First-principles data

crystal  space group  system  theory  remark  result
tetragonal NbCo2Al3  P4/mmm, no. 123  -  r2SCAN+rVV10  -  density of electronic states g(E) within roughly 0.4 eV on either side of the Fermi level 0.501 states/eV per atom
tetragonal Sn4SbAs2  I-42m, no. 121  Cd dopant on a Sb site, 1 in 5  mBEEF  -  density of electronic states g(E) within roughly 0.4 eV on either side of the Fermi level 0.288 states/eV per atom
hexagonal NbMo3Se8  P-6m2, no. 187  neutral missing Mo atom (site 1 of 2), 36-atom cell  GFN1-xTB (tight binding)  doubtful: it relaxed to a cell whose proportions differ from the given one's by over 8%  density of electronic states g(E) within roughly 0.4 eV on either side of the Fermi level 0.587 states/eV per atom
orthorhombic Zr3Fe2Si3  Cmcm, no. 63  Ge dopant on a Si site (next to 2 Fe and 7 Zr), 1 in 18  DFT-r2SCAN  -  density of electronic states g(E) within roughly 0.4 eV on either side of the Fermi level 0.762 states/eV per atom
MgAuCu2  I4/mmm  -  DFT-r2SCAN  -  density of electronic states g(E) within roughly 0.4 eV on either side of the Fermi level 0.284 states/eV per atom
L10 NiFe  P4/mmm  Sn substituting for Ni, 25% Sn  DFT-r2SCAN  -  density of electronic states g(E) within roughly 0.4 eV on either side of the Fermi level 0.599 states/eV per atom; DOS spin polarization near E_F -44.18 %; net spin magnetization integrated over the cell 12.86 Bohr magnetons; maximum spin magnetic moment on a single atom 2.885 Bohr magnetons
TiFeO4  I-4m2  -  DFT (LDA)  -  density of electronic states g(E) within roughly 0.4 eV on either side of the Fermi level 0.503 states/eV per atom; DOS spin polarization near E_F -57.41 %; maximum spin magnetic moment on a single atom 2.472 Bohr magnetons
orthorhombic Ni2Cu5  Immm, no. 71  -  DFT-PBEsol  -  density of electronic states g(E) within roughly 0.4 eV on either side of the Fermi level 0.710 states/eV per atom
monoclinic SrMgAu2Ge2  C2/m, no. 12  -  HSE03  doubtful  density of electronic states g(E) within roughly 0.4 eV on either side of the Fermi level 0.344 states/eV per atom
tetragonal Sr2AuCu3Sn4  P-4m2, no. 115  neutral missing Sr atom, 30-atom cell  DFT-HSE06  -  density of electronic states g(E) within roughly 0.4 eV on either side of the Fermi level 0.373 states/eV per atom
rhombohedral Y2SnN  R-3m, no. 166  neutral missing Sn atom, 28-atom cell  optPBE-vdW  -  density of electronic states g(E) within roughly 0.4 eV on either side of the Fermi level 0.421 states/eV per atom
monoclinic Sc6AsS5  C2/m, no. 12  Ti dopant on a Sc site (site 2 of 2), 16.7% Ti  DFT-r2SCAN  -  density of electronic states g(E) within roughly 0.4 eV on either side of the Fermi level 0.447 states/eV per atom
Ca3Mg4  P63/m  -  AM05  -  density of electronic states g(E) within roughly 0.4 eV on either side of the Fermi level 0.808 states/eV per atom
TaNb14Ir  Cmmm  neutral Nb vacancy (site 6 of 6), 32-atom cell  DFT-PBEsol  -  density of electronic states g(E) within roughly 0.4 eV on either side of the Fermi level 1.130 states/eV per atom
hexagonal calcium ruthenium trioxide  P6322, no. 182  Na dopant on a Ca site, 1 in 6  DFT-r2SCAN  -  density of electronic states g(E) within roughly 0.4 eV on either side of the Fermi level 0.554 states/eV per atom
ZrPd14In  P4/mmm  neutral Zr-on-Pd antisite (site 2 of 5), 32-atom cell  DFT-HSE06  -  density of electronic states g(E) within roughly 0.4 eV on either side of the Fermi level 0.494 states/eV per atom
monoclinic NbW2  P21/m, no. 11  -  DFT-PBEsol  -  density of electronic states g(E) within roughly 0.4 eV on either side of the Fermi level 0.455 states/eV per atom; arithmetic mean of the Voigt and Reuss shear moduli 117.8 GPa; E_VRH 309.0 GPa; isotropic Poisson ratio (VRH) 0.311; longitudinal sound speed in the polycrystalline material 5.229 km/s; S-wave velocity of the polycrystalline material 2.737 km/s
tetragonal YbBi2O4Cl  P4/mmm, no. 123  -  DFT-r2SCAN  -  density of electronic states g(E) within roughly 0.4 eV on either side of the Fermi level 0.429 states/eV per atom
rhombohedral Co2Pt2Cu3  R3m, no. 160  -  DFT-r2SCAN  -  density of electronic states g(E) within roughly 0.4 eV on either side of the Fermi level 0.643 states/eV per atom; DOS spin polarization near E_F -49.30 %; maximum spin magnetic moment on a single atom 2.085 Bohr magnetons
tetragonal Ti2Ir2Co2GaAl  P-4m2, no. 115  -  DFT-r2SCAN  -  density of electronic states g(E) within roughly 0.4 eV on either side of the Fermi level 0.303 states/eV per atom; DOS spin polarization near E_F 92.15 %; maximum spin magnetic moment on a single atom 1.289 Bohr magnetons
LaPd4P2  P42/mnm  neutral Pd interstitial, 28-atom cell  DFT-r2SCAN  -  density of electronic states g(E) within roughly 0.4 eV on either side of the Fermi level 0.483 states/eV per atom
MnPd6Al  P4/mmm  -  DFT-r2SCAN  -  density of electronic states g(E) within roughly 0.4 eV on either side of the Fermi level 0.744 states/eV per atom; DOS spin polarization near E_F -4.36 %; maximum spin magnetic moment on a single atom 4.225 Bohr magnetons
C16 Al2Cu  -  neutral Al on the Cu site, 24-atom cell  DFT-PBEsol  -  density of electronic states g(E) within roughly 0.4 eV on either side of the Fermi level 0.312 states/eV per atom
orthorhombic CaAgAu3P2  Amm2, no. 38  -  DFT-r2SCAN  -  density of electronic states g(E) within roughly 0.4 eV on either side of the Fermi level 0.177 states/eV per atom
tetragonal IrNi2Ge  P4/mmm, no. 123  Ru dopant on an Ir site, 1 in 8  DFT-PBEsol  -  density of electronic states g(E) within roughly 0.4 eV on either side of the Fermi level 0.924 states/eV per atom
Mg2In9Ga  P4/mmm  -  DFT-r2SCAN  -  density of electronic states g(E) within roughly 0.4 eV on either side of the Fermi level 0.395 states/eV per atom
rhombohedral tungsten diboride  R-3m, no. 166  -  LAK  -  density of electronic states g(E) within roughly 0.4 eV on either side of the Fermi level 0.273 states/eV per atom
tetragonal TiZnIn2  P4/mmm, no. 123  Cd dopant on a Zn site, 1 in 8  optB88-vdW  -  density of electronic states g(E) within roughly 0.4 eV on either side of the Fermi level 0.430 states/eV per atom
Co2Pd2Ni3  R3m  Rh substituting for Co (next to 6 Co, 3 Ni and 3 Pd), 12.5% Rh  DFT-PBEsol  -  density of electronic states g(E) within roughly 0.4 eV on either side of the Fermi level 1.343 states/eV per atom; DOS spin polarization near E_F -56.95 %; net spin magnetization integrated over the cell 23.61 Bohr magnetons; maximum spin magnetic moment on a single atom 1.909 Bohr magnetons
triclinic Si27PC4  P1, no. 1  far pair  DFT-r2SCAN  doubtful: the cells may differ in a second way, such as a distortion that only some of them made, so their differences needn't come from the stated change  density of electronic states g(E) within roughly 0.4 eV on either side of the Fermi level 0.061 states/eV per atom; binding energy E_b of the defect pair (negative for attraction) 0.284 eV
tetragonal TiCoAl5  P4/mmm, no. 123  -  DFT (LDA)  -  density of electronic states g(E) within roughly 0.4 eV on either side of the Fermi level 0.428 states/eV per atom
monoclinic Pd8Cd7AuBi2  C2, no. 5  -  DFT-PBEsol  -  density of electronic states g(E) within roughly 0.4 eV on either side of the Fermi level 0.383 states/eV per atom; energy relative to the composition-weighted average of Pd4Au4Bi and Pd4Cd4Bi in their I4/mmm forms -14.11 meV atom⁻¹